Computed values

compound; space group; system; functional; remark; result
4H-silicon carbide; P63mc; point defect N_{i}; r²SCAN with HSE06 band edges; -; "unpaired electrons (charge +2) 1; unpaired electrons (charge 0) 1; unpaired electrons (charge -1) 0.00"
LiB13C2; Imma; point defect Al_{C}; HSE06; -; "transition level above valence band (+1/0) 1.11 eV; transition level below conduction band (+1/0) 2.28 eV; transition level above valence band (0/-1) 2.05 eV; transition level below conduction band (0/-1) 1.35 eV"
Ti4SiC2 (001); Cmcm; top layer Ti, then C; r2SCAN; -; work function 3.0 eV
Sc3IrZn2; Cmmm; (130) surface, ending in half a plane of Sc over IrZn2; r2SCAN; -; tensile surface stress averaged over directions 0.9 N/m
CaNiPt (011); Imma; top layer a half layer of Pt, then Ca; r2SCAN; -; tensile surface stress averaged over directions 2.6 N/m
scandium(III) selenide (Sc2Se3); Fddd; (010) facet, top layer Sc2Se3, then Sc2Se3, from the bulk band edges; r2SCAN; -; ionization potential 5.5 eV
K2Ca6Si4O15; P2/c; point defect Al_{Si}, site 4g at 0.22 0.21 0.24, in the growth that favours it most; r²SCAN with HSE06 band edges; -; "formation energy with Fermi level at valence band top (charge +1) 1.74 eV; formation energy with Fermi level at valence band top (charge 0) 1.66 eV; formation energy with Fermi level at valence band top (charge -1) 2.95 eV"
hafnium oxide (HfO2); Pca21; Si_{Hf}–V_{O}; HSE06; -; "transition level above valence band (+2/+1) 4.08 eV; transition level below conduction band (+2/+1) 2.01 eV; transition level above valence band (+1/0) 4.28 eV; transition level below conduction band (+1/0) 1.80 eV; transition level above valence band (0/-1) 4.73 eV; transition level below conduction band (0/-1) 1.36 eV"
YAgSe2; P212121; Se vacancy, site 4a at 0.23 0.59 0.73, in the growth that favours it most; r²SCAN with HSE06 band edges; further charges may be stable; formation energy with Fermi level in mid gap 2.54 eV
HfZrO4; Pc; Ga on Hf's site next to Ta on Hf's site, an ordered alloy; HSE06; "some electrons of Ga_Hf–Ta_Hf(-5) may be the host's own; Ga_Hf–Ta_Hf(-5) may not be converged; the host may rearrange around Ga_Hf–Ta_Hf(-5); some electrons of Ta_Hf(-3) may be the host's own"; binding energy (positive if they attract) (Ga_Hf(-2) + Ta_Hf(-3) → Ga_Hf–Ta_Hf(-5)) -0.26 eV
Mg6TiO8; Fm-3m; Al on Ti's site; r²SCAN with HSE06 band edges; further charges may be stable; "zero phonon line (electron capture at charge 0) 3.96 eV; relaxation energy (electron capture at charge 0) 1.47 eV; mean phonon energy (electron capture at charge 0) 63 meV; lower bound on the Huang Rhys factor (electron capture at charge 0) 23.1; classical barrier to nonradiative capture (electron capture at charge 0) 1.06 eV; emission peak if radiative (electron capture at charge 0) 2.50 eV"
TmRh3C; Pm-3m; point defect V_{Rh}[0], Rh-rich; r2SCAN; -; "unrelaxed formation energy 1.81 eV; change of net moment without 4f moments 0.0 μB"
GaPoBr; P21/c; point defect V_{Br}; DD-RSH-CAM; -; "transition level above valence band (+1/0) 1.50 eV; transition level below conduction band (+1/0) 1.14 eV; transition level above valence band (0/-1) 1.54 eV; transition level below conduction band (0/-1) 1.10 eV"
D019 Mg3Sn (10-10); -; top layer 2 Mg, then MgSn; r2SCAN; -; outer atoms move out from slab middle (Mg) -0.05 Å
BaSr3Pt; Cmc21; -; r²SCAN+rVV10; -; calculated layer band gap 0.00 eV
CdPd3O4; Pm-3n; (111) surface, ending in Cd over Pd3O4; r2SCAN; -; work function 4.1 eV